transition-state theory on rev-vdW-DF2//r²SCAN+rVV10 predicts that the reaction [C8H19O3P]* + Ru(tmm)(CO)3 → [C8H19O3P]Ru(tmm)(CO)2* + CO (Ru(tmm)(CO)3 = tricarbonyl(trimethylenemethane)ruthenium) at a full inhibitor layer of octylphosphonic acid (bound by OctPO3H2 → PC8H18O3* + ½ H2; 5.7 per nm²) on clean (0001) surface of ruthenium (1.57 nm² cell, gas at 10 Pa) (remark: not checked against measurements; a structure isn't fully relaxed; an inhibitor lifts off the surface, over an unknown barrier; from a constrained structure, not a true saddle; the final products' energy is unknown; with estimated vibrations) has a log10 of the net rate per site in s⁻¹ at 150 °C, ignoring competing reactions of -40.7, a log10 of the net rate per site in s⁻¹ at 250 °C, ignoring competing reactions of -33.1 and a log10 of the net rate per site in s⁻¹ at 350 °C, ignoring competing reactions of -28.0.
r²SCAN+rVV10 gives the reaction MoCl5 → MoCl4* + Cl* at a full inhibitor layer of 3-hexyne (bound by hexyne + H* → C6H11*; 2.8 per nm²) on wurtzite CoO(0001) with 5.7 bridging OH per nm² (a model of cobalt's native oxide) (1.40 nm² cell) (remark: not checked against measurements; from a constrained structure, not a true saddle; its electronic state is in doubt; the adsorbed precursor is ionized, so this holds only at about one per cell) a surface reaction barrier starting from the adsorbed state of 1.39 eV.
r²SCAN+rVV10 predicts that the reaction RuCp2 → C10H9Ru* + H* (by C-H scission, on the surface's metal atoms; RuCp2 = bis(cyclopentadienyl)ruthenium) on (110)-oriented Mo with a (2×1) superstructure of O in threefold hollows (one O per two surface Mo atoms) (1.12 nm² cell) has a Bader net atomic charge of the reacting Mo at the saddle point of 0.61 e, a Bader net atomic charge of the reacting C at the saddle point of -0.43 e and a Bader net atomic charge of the reacting H at the saddle point of -0.09 e.
rev-vdW-DF2//r²SCAN+rVV10 predicts that the reaction Ru(EtCp)2 → C14H17Ru* + H* (by C-H scission; Ru(EtCp)2 = bis(ethylcyclopentadienyl)ruthenium) at a full inhibitor layer of bis(dimethylamino)dimethylsilane (bound by SiMe2(NMe2)2 + H* → SiC4H12N* + C2H7N; 1.9 per nm²) on amorphous RuO$_{2}$ film on Ru(0001) bearing 3.8 OH/nm² (model of the native oxide on Ru) (1.57 nm² cell) (remark: not checked against measurements; an unconfirmed saddle; its electronic state is in doubt; one patch of a glass that a learned potential made) has a ΔE‡ relative to the separated reactants of 2.63 eV, a surface reaction barrier starting from the adsorbed state of 3.30 eV and a transition-state destabilization by the inhibitor (positive if raised), inhibited minus uninhibited surface at their respective best sites of 2.82 eV.